## InGaZnO$_{4}$ in P2/m, Mg–Si complex (Mg$_{\mathrm{Zn}}$–Si$_{\mathrm{Ga}}$), ordered rows of gallium and zinc, defect charge +1
DFT-r2SCAN results
remark: such values missed their lab check, which had only other elements
Zn 2p XPS binding energy shift from the pristine host (initial-state approximation, one atom 2.8 Å away from the defect center): 0.47 eV
Ga 2p XPS binding energy shift from the pristine host (initial-state approximation, one atom 2.8 Å away from the defect center): 0.51 eV
Ga 2p XPS binding energy shift from the pristine host (initial-state approximation, one atom 3.6 Å away from the defect center): 0.42 eV
Ga 2p XPS binding energy shift from the pristine host (initial-state approximation, one atom 4.3 Å away from the defect center): 0.51 eV
Zn 2p XPS binding energy shift from the pristine host (initial-state approximation, one atom 4.4 Å away from the defect center): 0.31 eV